According to LAK, Hf on Mo's site in a stack of amorphous Al2O3 between Mo(110) electrodes with 6.2 more O per nm² (in the electrode's outer plane at interface 1, at a site bonded to 6 Mo + 3 O, 8.9×10¹³ per cm²) (remark: one site in one model; not checked against measurements) has a formation energy at the electrode's Fermi level (against hcp Hf and bcc Mo) of -2.29 eV.